Calculated properties

r2SCANh gives pyrochlore lutetium stannate a total magnetic moment per atom of 0.00 Bohr magnetons per atom.

DFT (r2SCAN) gives the (01-13) facet of Hf2C [P-3m1, #164] a surface energy σ of 2.07 J/m².

r2SCAN+rVV10 predicts that PbCu2S2 [Pnma] has a density of 7.41 g/cc, an E_compound − E_competing phases of 36 meV atom⁻¹ and a cohesion energy of 3.87 eV atom⁻¹.

DFT (r2SCAN) predicts that Tm3As2S [Immm, #71] has a modulus of elasticity in shear of 65 GPa and a Young modulus of 158 GPa.

DFT (r2SCAN) gives Mg5Au4Ge [C2/m, #12] a bulk modulus B_0 of 85 GPa.

DFT (r2SCAN) gives the (10-2) facet of SrZr5O11 [P2_1/c, #14] a VBM depth below vacuum of 6.21 eV.

DFT (r2SCAN) predicts that the (101) facet of CaPbO3 (calcium metaplumbate) [P-1, #2] has a surface energy σ of 0.87 J/m².

r2SCAN+U predicts that the (02-3) facet of Nd8AlCr7O24 [P-1, #2] has a surface energy σ of 1.59 J/m².